Calculated properties

At the GGA-PBEsol level, Mg₂Zn₃S₄O in C2 shows a static dielectric constant κ of 9.
At the GGA-PBEsol level, CaMgW₂O₈ in I-4 shows a static dielectric constant κ of 19.
At the r²SCAN level, Rb₂TeSeS₄ in P1 shows a static dielectric constant κ of 22.
At the r²SCAN level, Ca₂MgHg₃O₆ in C2/m shows a static dielectric constant κ of 8.
At the GGA-PBEsol level, K₂PtI₄ in P4/mmm (remark: doubtful: differences from other cells or methods may come from unequal k-meshes, smearings or other settings) shows a static dielectric constant κ of 6.
At the GGA-PBEsol level, BaMgSe₂O₈ in R-3 shows a static dielectric constant κ of 9.
According to PBEsol+D3(BJ), zincblende aluminum phosphide has a static dielectric constant κ of 10. Experiment gives it a static permittivity of 9.8 (zincblende).
At the GGA-PBEsol level, Rb4SeTe in R-3m shows a static dielectric constant κ of 6.